DFT results

crystal & space group & system & method & remark & log10 of the defect's own diffusion coefficient in cm²/s at 300 °C (along c) \\
\hline
MoSi2 & I4/mmm & Si on Mo's site paired with one Mo vacancy & RPBE + transition-state theory with r2SCAN vibrations & the same calculation in r2SCAN missed its lab check on diffusion in compounds; a lower path may exist & -51.4 \\